DFT results

amorphous 1:1:4 indium-gallium-zinc oxide, O atom (of a hydroxyl; neighbours Ga at 1.92 Å (which has 5 O), Zn at 2.00 Å (4 O), In at 2.35 Å (6 O); H at 1.008 Å; 1.01 Å from the defect) at interstitial H (charge +1; as a hydroxyl; nearest metals Zn at 2.4 Å, Ga at 2.4 Å, Zn at 2.6 Å, In at 2.7 Å and Ga at 2.8 Å), broadening width 1 eV, energies corrected to reproduce the experimental peak in ZnO by r2SCAN with half a core hole (remark: such values missed their lab check; a learned potential made the glass; includes a lasting rearrangement of the glass) -> onset of the O K-edge absorption (where the cross-section reaches 0.25 Mb) 534.07 eV, centroid of the O K-edge absorption (over 528 to 548 eV) 540.29 eV, peak energy of the O K-edge absorption (1st of 3 peaks) 537.1 eV, peak energy of the O K-edge absorption (2nd of 3 peaks) 540.3 eV, peak energy of the O K-edge absorption (3rd of 3 peaks) 546.2 eV